We ran EAM (force field) on the (11-20) surface of Ta3W2Mo (P3m1) (9.1 Å film) and found that its surface energy per unit area is 2.22 J m⁻².
We ran r2SCAN meta-GGA on the (11-20) surface of Al$_2$Cu$_3$Ag (P3m1) (8.2 Å slab) and found that its surface energy per unit area is 1.24 J m⁻².
We ran DFT (PBEsol) on the (100) surface of GaAl2As3 (Pmn21) (4.0 Å film) and found that its surface energy per unit area is 0.64 J m⁻².
We ran DFT (PBEsol) on the (11-20) surface of InCdAsS (R3m) (12.7 Å slab) and found that its surface energy per unit area is 0.45 J m⁻².